## PtPdGe (P3m1, no. 156), (11-20) face, 6.1 Å film
r²SCAN results
average nearest-neighbour interatomic distance: 2.453 angstrom
extent of the slab's atomic coordinates along the surface normal: 4.152 angstrom
shortest nearest-neighbor distance: 2.427 angstrom

## SrScP (P4/nmm), (100) surface, 16.6 Å film
r²SCAN results
average nearest-neighbour interatomic distance: 2.821 angstrom
extent of the slab's atomic coordinates along the surface normal: 15.21 angstrom
shortest nearest-neighbor distance: 2.563 angstrom

## AuSn2Bi (R-3m), (11-20) surface, 4.2 Å film
r²SCAN results
average nearest-neighbour interatomic distance: 2.807 angstrom
extent of the slab's atomic coordinates along the surface normal: 3.339 angstrom
shortest nearest-neighbor distance: 2.748 angstrom

## Al₃PtMg₃Ge₂ (P-62m, no. 189), (10-10) face, 17.5 Å film
r²SCAN results
average nearest-neighbour interatomic distance: 2.618 angstrom
extent of the slab's atomic coordinates along the surface normal: 16.08 angstrom
shortest nearest-neighbor distance: 2.515 angstrom